Simulation summary

Within r2SCAN + transition-state theory with a kT/h prefactor, a Si dangling bond (backed by three Si) near the interface of SiO2 on Si(001) (model 3) (0.8 Å into the Si from interface 2, total charge 0, reaction: Si• + HCl → Si-Cl + H) (remark: one path at one site in one model; the released atom ends up bonded, not free; may include a change elsewhere in the stack; not checked against measurements) is found to have a log10 kr (s⁻¹, ZPE-corrected, T = 125 °C) of -0.3 and a log10 kr (s⁻¹, ZPE-corrected, T = 400 °C) of 5.3.

Within HISS + transition-state theory with a kT/h prefactor, •Si(N)_3 defect near the SiO₂/Si₃N₄ interface (2.0 Å into the amorphous Si3N4 from interface 1, total charge +1, reaction: Si-H → bare Si + H on a nearby anion) (remark: one path at one site in one model; may include a change elsewhere in the stack; not checked against measurements) is found to have a log10 kr (s⁻¹, ZPE-corrected, T = 125 °C) of 2.8 and a log10 kr (s⁻¹, ZPE-corrected, T = 400 °C) of 7.1.